DFT results

r²SCAN+rVV10 predicts that C12H11IO4 (P-1) has an E above hull of 251 meV atom⁻¹, an atomization energy per atom of 4.93 eV/atom, a ρ of 2.02 g/cm³ and a formation energy with SOC of -0.248 eV/atom.
r2SCAN meta-GGA predicts that C2S2Sc3Ti (P3m1) has a heat of formation of -1.5 eV/atom.
r2SCAN meta-GGA predicts that C2CoGaV4 (P-6m2) has a mean Bader basin volume V_Bader of V of 9.2 Å³, a mean Bader basin volume V_Bader of Co of 15.5 Å³, a mean Bader basin volume V_Bader of Ga of 17.3 Å³ and a mean Bader basin volume V_Bader of C of 10.3 Å³.
r2SCAN meta-GGA gives HfNi3 (P6_3/mmc) an interband ε2 averaged over 800–2500 nm of 32.
r2SCAN meta-GGA gives NiSn4Y2 (Amm2) a C11 of 133 GPa, a C12 of 41.3 GPa, a C13 of 58.5 GPa, a C22 of 123 GPa, a C23 of 55.3 GPa and a C33 of 94.3 GPa.
r²SCAN+rVV10 gives Au3Bi2Cs3 (R-3m) an ab-plane hole mass of 0.63 mₑ and a hole eff. mass (c direction) of 0.47 mₑ.
r²SCAN+rVV10 predicts that K2S3Si (P-1) has an E(VB) − E(VB−1) of 0.02 eV.
r2SCAN meta-GGA gives HfMoNb2 (P4/mmm) an unscreened free-carrier plasma energy ħω_p of 6.22 eV, a minimum unscreened plasma energy over polarizations of 5.37 eV, a lowest bulk plasmon energy of 13.23 eV, a plasmonic quality factor −ε1/ε2 at 633 nm of 0.10, a solar absorptance αs (opaque) of 35 % and a visible light transmittance of a 10 nm film of 17 %.
r2SCAN meta-GGA gives Ba2Cu3O7Y (Pmmm) an unscreened free-carrier plasma energy ħω_p of 2.28 eV, a minimum unscreened plasma energy over polarizations of 0.47 eV, a lowest bulk plasmon energy of 18.95 eV, a solar absorptance αs (opaque) of 71 %, a visible light transmittance of a 10 nm film of 69 % and a bandwidth of hyperbolic dispersion of 0.47 eV. Measurements on Ba2Cu3O7Y (Pmmm) find a plasma energy of 3.1 eV (300 K, optical reflectance and EELS).
r²SCAN+U+rVV10 predicts that Cs2I6InTi (C2/m) has a centre of gravity of the occupied Ti 3d states with respect to the top of the valence band of -1.95 eV, a number of 5p electrons per iodine atom in filled states of 5.5 and a centre of gravity of the occupied I 5p states with respect to the top of the valence band of -2.14 eV.
r²SCAN+rVV10 gives C11H13N5O4 (P21) a hole mass along the b-axis of 4.8 mₑ and a m*h,a of 9.9 mₑ.
r²SCAN shifted to the HSE06 gap predicts that Ba2O6PtSn (R-3m) has a n(E ⊥ c) at 589 nm of 2.21 and a RI at 589 nm (along c) of 2.36.